First-principles data

Compound & Case & Method & Remark & Shortest Ag-Ag distance within the cluster [Å] & Shortest distance to a surface Ru atom [Å] & Net Bader charge on the cluster [e] & Net Hirshfeld spin moment on the cluster [μB] & Adhesion energy against the free cluster frozen in this shape (positive if bound) [eV] \\
\hline
5-atom Ag nanocluster on Ru(0001) with O occupying 25% of the hcp hollows in a (2×2) superstructure & most favorable lying-down configuration & r2SCAN+rVV10 & the slab's magnetism may be an artefact & 2.75 & 2.77 & 0.40 & 0.0 & 7.62 \\